- wurtzite-phase Al0.67Sc0.33N (0001) layer between two grounded Ir-terminated IrAl (001) contacts, 8 cation planes thick, ordered alloy with zigzag chains of the rarer cation, CsCl-type IrAl strained to fit the film, abrupt single-domain model, polarized from bottom to top, with one N moved from the film's outermost layer into the electrode at the bottom interface, one per 83 Å², neutral cell: RPBE on r2SCAN+rVV10 geometries (remark: not checked against measurements; the electrode is strained by up to 5.7%) energy to move that N into the electrode 3.21 eV
- amorphous gallium-zinc oxide (1:1 Ga:Zn), O atom (bonded to 2 Ga and 1 Zn; 3.07 Å from the defect) at an O vacancy holding one H (charge +1; as H on metal; the missing O was bonded to 2 Ga and 1 Zn; nearest metals Ga at 1.8 Å, Ga at 2.7 Å, Zn at 3.0 Å, Zn at 3.5 Å and Ga at 3.6 Å): LAK on r2SCAN geometries (remark: such values missed their lab check; a learned potential made the glass) quadrupole coupling C_Q of ¹⁷O 5.09 MHz
- O monovacancy near the interface of SnO(001) capped with amorphous Al2O3, SnO side of interface 2, depth 7.6 Å, 4 Sn first neighbours: r2SCAN+rVV10 (remark: one site in one model; one charge is only metastable; not converged with the cell's size; the same calculation in HSE06 missed its lab check) transition level above valence band of SnO (+2/+1) -0.44 eV
- alpha-alumina [R-3c], pair made of a substitutional F impurity at the O site and a substitutional C impurity at the Al site (F_O–C_Al), charge +3, spin 1/2, about C1 symmetry, nucleus: O with 4 Al at 1.87 to 2.06 Å, 2.43 Å from the atom with the most spin: HSE (remark: the sign means little, as η is near 1) quadrupole coupling eQVzz/h of ¹⁷O 1.13 MHz, field-gradient asymmetry η 0.95
- hafnon (hafnium silicate), pair made of an O vacancy and a substitutional F impurity at the O site (V_O–F_O), charge -2, spin 1/2, about Cs symmetry, nucleus: Hf with 6 O at 2.09 to 2.33 Å and 1 F at 2.23 Å, 3.4 Å from the atom with the most spin: HSE net spin on the atom (in its Voronoi cell) 0.024 electrons, net d spin on the atom (in its PAW sphere) 0.017 electrons
- Al2O3 on Si(001), Al atom (bonded to 4 O at 1.74 to 1.84 Å; 2.8 Å from the defect's centre; 2.8 Å into the amorphous Al2O3 from the interface) at an O vacancy (charge +2; 4.3 Å into the amorphous Al2O3 from the interface) in a stack: HSE06 ΔSCF (remark: atoms' shifts narrowly missed their lab check; one small model of the interface; includes a wider rearrangement of the stack; an unsure alignment; the frozen core made Al's shifts 12% off in test molecules) core-level Al 2p binding-energy shift (relative to the same atom without the defect) 1.15 eV
- bare (110) facet of GaP, etch step (*F)(*PF)GaF2 → the surface without it + GaF3(g) (GaF3 leaving; once the site has reacted with 3 F2), lateral cell area of 1.25 nm²: ωB97M-V//r2SCAN+rVV10 (remark: not checked against measurements) reaction energy (to the separated products) 1.81 eV, desorption energy of the gaseous product 1.86 eV
- otherwise hydrogen-terminated Si(110) surface, band of the Si-H stretch of SiH bonded to three Si (the lower in wavenumber of 2 such; one mode per cell) at the reacting site after the step H2O(g) → OH* + H* (at two bonded surface atoms (bare Si and bare Si)), lateral cell size 1.3 nm²: rev-vdW-DF2 (remark: not checked against measurements; the product may have lower forms) infrared intensity (per cell, field normal to the surface) 18 km/mol
- second intermediate in the aqueous cleavage of the Ge-Ge bond of Ge(OH)2-Ge on an edge of a ten-atom cage cut from germanium and capped with H, as on a (100) face (a cluster model of germanium) by F⁻, 3 further explicit waters, etchant at 1 mol/L, associative path; at this point: with the bond broken and a new group on the center: B3LYP-D4/C-PCM Ge-Ge distance (bond to the leaving group) 4.307 Å, Ge-F distance (new bond) 1.802 Å, angle between the new bond and the bond to the leaving group 142 degrees
- interstitial fluorine just below the Co/Si-terminated (110) surface of CoSi2, 8 F adatoms per cell (9.9 nm⁻²), the most weakly bound one moved to its preferred site between 2.15 and 4.3 Å deep while the rest remain adsorbed: BEEF-vdW on rescaled rev-vdW-DF2 geometries (remark: the same calculation in rev-vdW-DF2 missed its lab check on pure metals; the layer reconstructs the surface, and other reconstructions may be lower; a host atom moved far off its site; reference state: metastable, as a structure with a displaced host atom lies lower) energy relative to F on the surface 3.17 eV
- 4H-SiC [P63mc], Ta on Si's site, 4H polytype, charge -1, spin 1, on the quasi-cubic site of Si, about C3v symmetry, nucleus: Si with 4 C at 1.84 to 1.92 Å, 2.89 Å from the atom with the most spin, mean of 3 alike: PBEsol on HSE06 geometries (remark: the isotropic part lacks core polarization) isotropic ²⁹Si hyperfine coupling a -28.4 MHz, axial ²⁹Si hyperfine coupling b (A∥ = a + 2b) -0.09 MHz
- gaseous RhH(OH)Cl3: ωB97M-V//ωB97X-D3(BJ) (remark: a species has a lower, rearranged form) ground-state spin multiplicity 3
- indium phosphide, pair made of an In vacancy and P on the In site (V_In–P_In), charge 0, spin 1/2, about Cs symmetry, nucleus: P with 4 P at 2.18 to 2.27 Å, part of the defect, 6.6 Å from the atom with the most spin: HSE (remark: a lower, rearranged state exists) net spin on the atom (in its Voronoi cell) 0.000 electrons
- TS for the abstraction Sn(CH3)4 + CH3 → Sn(CH2)(CH3)3 + CH4 in the gas phase, on the doublet surface: ωB97X-D3(BJ) magnitude of the imaginary frequency 1844 cm-1, total Hirshfeld charge on the first reactant's atoms 0.01 e, net spin population on the first reactant's atoms 0.50
- diffusion of the pair of substitutional W and a vacancy on Al sites in bulk θ-CuAl2: RPBE (remark: not checked against measurements) migration barrier 1.06 eV
- NH2 adsorbed on GaAs(100)-(2×2), ending in As-S pairs, coverage 0.78 per nm², intact: HSE06-D3//r2SCAN+rVV10 (remark: not checked against measurements; a bond of the surface opens) adsorption energy (negative if bound) -1.80 eV